Calculated properties

compound & symmetry & method & result \\
\hline
Ba$_4$BiAsO & Cmcm & r2SCAN+rVV10 & c-axis hole effective mass 0.27 mₑ; hole effective mass along the a axis 0.32 mₑ; effective hole mass parallel to b 6.7 mₑ \\
RbK3S2 & Pmc21 & r2SCAN+rVV10 & electron DOS mass m$_{de}$ 0.33 mₑ; effective density of states in the conduction band at 300 K 4.8e+18 cm^-3; energy of the next conduction band above the lowest one 1.20 eV; effective mass of a hole (m*$_h$) 4.1 mₑ; density-of-states mass m$_d$* for holes 4.2 mₑ; 300 K effective density of valence-band states N$_V$ 2.2e+20 cm^-3 \\
C$_{10}$H$_{10}$Cl$_2$N$_2$O$_2$ & P2$_1$ & r2SCAN+rVV10 shifted to the HSE06 gap & refractive index at 589 nm in a direction 42° from the a axis 1.72; refractive index at 589 nm for light polarized along b 1.88; refractive index (589 nm, 43° from c) 2.23 \\
Cr$_5$Rh intermetallic & Cmmm & r2SCAN meta-GGA & interband ε$_2$ at 0.5 eV 47; interband ε$_2$ at 0.75 eV 26; interband ε$_2$ at 1 eV 31; interband ε$_2$ at 1.25 eV 34; interband ε$_2$ at 1.5 eV 32; interband ε$_2$ at 2 eV 23 \\